Simulation summary

Within hybrid DFT (HSE06), an Al atom occupying a Zn lattice site (site 2 of 3) in Mg$_{2}$Zn$_{5}$O$_{7}$ (magnesium zinc oxide) (space group #166) (6.67% Al-doped) is found to have a theoretical largest gap near E$_{F}$ of 3.213 eV and a theoretical E$_{gap}$ (HOMO-LUMO) of 0.000 eV.

A Zr atom occupying a Ti lattice site in Ti-Zn-Sn compound Ti$_{2}$Zn$_{5}$Sn (space group #55) (1/8 substitution) was studied in DFT (r2SCAN), where its energy of substitution equals -0.32 eV.

Within r2SCAN+D3(BJ)-ATM+SOC, a 2D sheet of MgCaSbI (space group #166) (layer count 1) is found to have an energy of cleavage of 0.15 J m-2.

Within HISS, a Ge atom occupying a Sn lattice site in AuIn$_{3}$SnSb (gold indium tin antimonide) (space group #25) (1/4 substitution) is found to have a DOS within ~0.4 eV of E$_{F}$ of 0.399 states/eV per atom.